Calculated properties

With r2SCAN0, we obtain for AlRbS2 in P4_2/m a calculated band gap E_g of 4.96 eV.
With r2SCAN meta-GGA, we obtain for Ba2AsVN4 in P4mm (constrained to the Ba2SbVN4 lattice) a calculated band gap E_g of 0.00 eV.
Calculations on CrCdSi4O10 in P4/ncc (constrained to the MgCrSi4O10 lattice) with HSE06 hybrid DFT yield a calculated band gap E_g of 3.71 eV.
With HSE06 hybrid DFT, we obtain for Al2PtNi in P4/mmm a calculated band gap E_g of 0.00 eV.